Calculated properties

compound & symmetry & system & method & result & lab value \\
\hline
Cr3InN & Pm-3m & - & PBEsol & crystal density 8.150 g/cm3; average nearest-neighbor distance 2.096 Å; a-axis length 3.872 Å; average In-site bond length (12 nearest neighbors) 2.738 Å & - \\
orthorhombic AsSbSeTe$_{2}$ & Imm2, No. 44 & - & PBE & crystal density 6.278 g/cm3; average nearest-neighbor distance 2.942 Å; a-axis length 4.255 Å; unit-cell edge length b 6.046 Å; c-axis length 21.83 Å; average As-site bond length (6 nearest neighbors) 2.999 Å & - \\
antifluorite magnesium stannide & Fm$\bar{3}$m, No. 225 & - & r2SCAN & crystal density 3.595 g/cm3; average nearest-neighbor distance 2.928 Å; a-axis length 6.761 Å; average Sn-site bond length (8 nearest neighbors) 2.928 Å & density = 3.6 g/cm³ (cubic, 298 K), a = 6.765 Å (antifluorite, 298 K) \\
Ga3AlAs4 & Cm & - & PBEsol & crystal density 4.899 g/cm3; average nearest-neighbor distance 2.449 Å; a-axis length 14.86 Å; unit-cell edge length b 3.994 Å; c-axis length 6.913 Å; conventional unit cell angle β 117.7 deg & - \\
PbCaTi2O6 & P4/mmm & - & PBE & crystal density 6.037 g/cm3; average nearest-neighbor distance 2.110 Å; a-axis length 3.921 Å; c-axis length 7.855 Å; average Pb-site bond length (12 nearest neighbors) 2.817 Å & - \\
rhombohedral CdLiO$_{2}$ & R$\bar{3}$m, No. 166 & - & PBEsol & crystal density 5.850 g/cm3; average nearest-neighbor distance 2.189 Å; a-axis length 3.189 Å; c-axis length 14.63 Å; average Li-site bond length (6 nearest neighbors) 2.168 Å & - \\
monoclinic GeO$_{2}$ (germania) & C2/c, No. 15 & - & r2SCAN & crystal density 3.772 g/cm3; average nearest-neighbor distance 1.733 Å; a-axis length 9.238 Å; unit-cell edge length b 4.921 Å; c-axis length 8.926 Å; conventional unit cell angle β 114.8 deg & GeO2 (phase not stated): density = 4.228 g/cm³ (given as specific gravity) \\
Sr2HfSnO6 & I4/m & - & r2SCAN & crystal density 7.018 g/cm3; average nearest-neighbor distance 2.171 Å; a-axis length 5.717 Å; c-axis length 8.230 Å; average Hf-site bond length (6 nearest neighbors) 2.060 Å & - \\
NiSi2 & Fm-3m & -1.5% biaxial strain in the (001) plane & PBE & crystal density 4.776 g/cm3; average nearest-neighbor distance 2.350 Å; minimum first-shell distance around Si 2.350 Å; longest Si bond length in the first coordination shell 2.350 Å; perpendicular strain ε$_{⊥}$ along the (001) normal 2.084 % & unstrained NiSi2 (cubic, Fm-3m): density = 4.83 g/cm³ (298 K) \\
MgFePd & Imma & - & PBE & crystal density 6.515 g/cm3; average nearest-neighbor distance 2.616 Å; a-axis length 4.773 Å; unit-cell edge length b 5.469 Å; c-axis length 7.287 Å; average Mg-site bond length (16 nearest neighbors) 3.045 Å & - \\
T1-phase NaNbO3 & Cmcm & - & PBEsol & crystal density 4.624 g/cm3; average nearest-neighbor distance 2.074 Å; a-axis length 7.721 Å; unit-cell edge length b 7.806 Å; c-axis length 7.812 Å; mean distance between the Na site and its first-shell neighbors 2.596 Å & NaNbO3 (orthorhombic, Pbcm): density = 4.55 g/cm³ \\
orthorhombic ordered CsBaCl$_{1.5}$Br$_{1.5}$ & Pmm2, No. 25 & - & r2SCAN & crystal density 3.208 g/cm3; average nearest-neighbor distance 3.178 Å; a-axis length 6.065 Å; unit-cell edge length b 8.720 Å; c-axis length 8.678 Å; average Ba-site bond length (6 nearest neighbors) 3.095 Å & - \\